## CuCl(ads) on θ-CuAl₂(001) (Al-term., 5.5 Cl/nm² preadsorbed), 1.46 nm² cell
RPBE//rev-vdW-DF2 results
remark: the same calculation in rev-vdW-DF2 missed its lab check on clean surfaces; the layer rearranges into a higher form than its reference, and a lower one may exist; an adsorbed state may be short-lived
change in adsorption energy relative to the clean surface (positive = weaker binding): 0.88 eV

## gaseous (CH2SiH3)2, name: 1,4-disilabutane
binary-encounter-Bethe (BEB) theory on Hartree-Fock orbitals with an ωB97M-V threshold results
remark: not checked against measurements
σ_ion (total, electron impact, 12 eV): 0.273 Å²
σ_ion (total, electron impact, 15 eV): 1.70 Å²
σ_ion (total, electron impact, 20 eV): 5.06 Å²
σ_ion (total, electron impact, 30 eV): 9.84 Å²
σ_ion (total, electron impact, 50 eV): 13.2 Å²
σ_ion (total, electron impact, 70 eV): 13.6 Å²

## a free-standing (100) film of 6 cation layers cut from non-polar orthorhombic (Pbcn) HfO2, indexed on a 4.9 × 5.7 × 5.2 Å cell, bare
r2SCAN+rVV10 results
remark: not checked against measurements
mean bond distance from surface O to its 2 nearest-neighbor cations: 1.96 angstrom
mean QTAIM charge of surface O with 2 nearest-neighbour cations: -1.22 e
mean bond distance from surface O to its 3 nearest-neighbor cations: 2.07 angstrom
mean QTAIM charge of surface O with 3 nearest-neighbour cations: -1.30 e

## zinc-blende indium monophosphide, Ag_{In}, charge -2, no free-carrier scattering, 1e20 defects/cm³
PBEsol (partly with r2SCAN force constants) + T-matrix and Boltzmann transport results
remark: the same calculation in r2SCAN missed its lab check on dopants that give free carriers; the defect's scattering is probably a little low; the change in the bonds probably reaches beyond the atoms calculated
lattice thermal conductivity at 300 K with defect scattering from force-constant changes only: 26.5 W m⁻¹ K⁻¹

## Ru/Co(0001) (single adatom, 1.5% biaxial compression)
RPBE results
remark: the same calculation in r2SCAN+rVV10 missed its lab check on metal adatoms
Ead, free-atom reference (negative for exothermic adsorption): -4.162 eV

## gas-phase dissociative ionization e⁻ + InCl(NMe2) → InCl + NMe2⁺ + 2 e⁻
CCSD(T)//ωB97X-D3(BJ) results
remark: not checked against measurements; a ground state's spin is unsure; the ion is taken intact, though it has a lower isomer
minimum energy thermochemically required for the reaction at 0 K: 9.44 eV

## free-standing (100) slab of monoclinic (P21/c) ZrO₂ with 6 cation layers, with 1 × (O replaced by 2 Cl) on each face per 28 Å² cell
r2SCAN+rVV10 results
remark: not checked against measurements
average nearest-neighbour bond length in cation plane 1 counted inwards from the surface (mean of upper and lower faces): 2.233 angstrom
average nearest-neighbour bond length in cation plane 2 counted inwards from the surface (mean of upper and lower faces): 2.143 angstrom
average nearest-neighbour bond length in cation plane 3 counted inwards from the surface (mean of upper and lower faces): 2.143 angstrom

## HfIr3 (Pm-3m)
r²SCAN results
remark: not checked against measurements
dimensionless electron–phonon coupling λel-ph: 0.354
transport electron-phonon coupling constant λtr: 0.370
logarithmic average phonon frequency ω_log: 16.3 meV